DFT results

| Crystal | Symmetry | Case | Method | Nearest I–Rh separation [angstrom] | d(I–nearest ideal Rh site) [angstrom] |
|---|---|---|---|---|---|
| Rh | Fm-3m | interstitial I, most stable site, I next to 6 Rh | DFT-r2SCAN | 2.35 | 1.90 |